{"formula": "Mg4MnN4", "sg": "P-1", "xc": "r²SCAN shifted to the HSE06 gap", "n (λ = 589 nm, E at 31° to b)": 2.22, "n(589 nm) at 45° from the a axis": 2.60, "n(589 nm) at 45° from c": 2.83}
{"formula": "Pb4SBr6", "sg": "Cm, monoclinic", "xc": "r²SCAN shifted to the HSE06 gap + spin-orbit coupling", "n(589 nm) at 19° from c": 2.68, "n(589 nm) at 11° from the a axis": 2.73, "n_b(589 nm)": 2.78}